Sr2CoMoO6 (C2/m) was studied in r2SCAN+U, where its average QTAIM charge of Sr equals 1.64 e, its average QTAIM charge of Co equals 1.45 e, its average QTAIM charge of Mo equals 2.88 e and its average QTAIM charge of O equals -1.27 e.